| compound | symmetry | system | method | cell volume per atom [Å³ per atom] |
|---|---|---|---|---|
| In₂GaN₃ | P3̄m1, #164 | uniaxial strain ε = +0.75% along [0001] | r2SCAN | 11.6 |